First-principles data

## ordered AlAs0.25Sb0.75 (Cm, monoclinic), neutral Sb-on-As antisite defect (Sb_As), 32-atom cell, chemical potentials of the pure elements
MACE-MPA-0 (machine-learned potential) results
ΔE_f: 0.51 eV

## Mg3ZnO4 (Cmmm), neutral Zn-on-Mg antisite (site 2 of 2), 32-atom cell, from the pure elements
PBEsol results
ΔE_f: 2.82 eV

## ZrSiS (P4/nmm), neutral Si vacancy, under -2.4% of biaxial strain in the (001) plane, 24-atom cell, from the pure elements
PET-MAD-S 1.6 (machine-learned potential) results
ΔE_f: 1.72 eV

## WP (P-6m2, hexagonal), neutral native P interstitial (P_i), 36-atom supercell, P-rich conditions
PET-MAD-S 1.6 (machine-learned potential) results
ΔE_f: 5.42 eV

## cubic Laves phase SrPd2 (Fd-3m), neutral Sr vacancy, 24-atom cell, Pd-rich
PBEsol results
ΔE_f: 0.16 eV

## InGaAlAs3 (Imm2, orthorhombic), neutral missing As atom (v_As) (next to 2 Al and 2 In), 30-atom cell, chemical potentials of the pure elements
SevenNet-0 (machine-learned potential) results
ΔE_f: 2.24 eV

## ZrMoS4 (P-6m2, hexagonal), neutral Zr-on-Mo antisite defect (Zr_Mo), 24-atom cell, chemical potentials of the pure elements
rev-vdW-DF2 results
ΔE_f: -1.33 eV

## ZnIn2Se4 (I-4), neutral Zn vacancy, under -1% of biaxial strain in the (001) plane, 35-atom cell, from the pure elements
PBE results
ΔE_f: 3.28 eV

## ordered Cd0.5Zn0.5S0.75Se0.25 (Pmm2, orthorhombic), neutral missing S atom (v_S) (next to 2 Cd and 2 Zn), 32-atom cell, chemical potentials of the pure elements
MACE-MPA-0+D3(BJ) (machine-learned potential) results
ΔE_f: 3.32 eV

## ordered Sc0.75In0.25N (Pmmm, orthorhombic), neutral Li interstitial (Li_i), 32-atom cell, chemical potentials of the pure elements
SCAN results
remark: doubtful: it includes the strain energy of another functional's geometry
ΔE_f: 2.70 eV

## HfZr2AlC4 (Pmmm, orthorhombic), neutral Zr-on-Hf antisite defect (Zr_Hf), 32-atom cell, chemical potentials of the pure elements
PBEsol results
ΔE_f: 0.23 eV

## ordered AlP0.25As0.75 (Amm2, orthorhombic), neutral missing Al atom (v_Al) (next to 3 As and 1 P), 64-atom cell, chemical potentials of the pure elements
r2SCAN results
ΔE_f: 5.05 eV

## Pt3S2Se4 (C2/m, monoclinic), neutral missing Se atom (v_Se) (site 1 of 2), 27-atom cell, chemical potentials of the pure elements
PET-OMAD-S (machine-learned potential) results
remark: doubtful: it includes the strain energy of another functional's geometry
ΔE_f: 1.96 eV

## ordered Mg0.4Cd0.4Zn0.2Te (Cm, monoclinic), neutral Zn-on-Cd antisite defect (Zn_Cd) (site 1 of 2), 30-atom cell, chemical potentials of the pure elements
PET-OMat-S (machine-learned potential) results
ΔE_f: 0.04 eV

## LaBC (I4mm), neutral C vacancy, 24-atom cell, from the pure elements
r2SCAN results
ΔE_f: 1.16 eV

## bcc Fe, neutral vacancy (v_Fe), 32-atom cell, chemical potentials of the pure elements
PET-OMat-S (machine-learned potential) results
ΔE_f: 2.24 eV
observed: Fe (Im-3m): vacancy formation energy = 154 kJ/mol